DFT results

PET-OMat-S (machine-learned potential) predicts that cubic In2Ge2O7 (+2.4% uniaxial strain along [110]) has a strain energy Es of 3.286 meV per atom and a uniaxial normal stress (compression negative) of 3.905 GPa.
PET-OMat-S (machine-learned potential) gives tetragonal HfO2 (+0.8% uniaxial strain along [110]) a strain energy Es of 0.944 meV per atom and a uniaxial normal stress (compression negative) of 3.356 GPa.
DFT (LDA) gives ordered InTe0.5Se0.25S0.25 in #160 (+2.25% biaxial strain in the (0001) plane) a strain energy Es of 5.894 meV per atom and a mean biaxial stress (tension positive) of 1.331 GPa.
DFT-PBEsol predicts that Na6AsPS8 in #6 (-1% uniaxial strain along [001]) has a strain energy Es of 0.120 meV per atom and a uniaxial normal stress (compression negative) of -0.138 GPa.